DFT results

formula  case  theory  remark  quadrupole coupling C_Q of ⁷¹Ga [MHz]  field-gradient asymmetry η
a-InGaZnO4 at a low density of 5.53 g/cm³  Ga atom (with a share of the trapped electrons; neighbours O at 1.81, 1.91 and 1.96 Å; nearest metal In at 2.60 Å; 1.54 Å from the defect) at an O vacancy (charge 0; the missing O was bonded to 1 In and 2 Ga; nearest metals Ga at 1.5 Å, In at 1.7 Å, Ga at 2.5 Å, Zn at 3.3 Å and In at 3.4 Å)  r2SCAN  such values missed their lab check; a learned potential made the glass  -25.2  0.46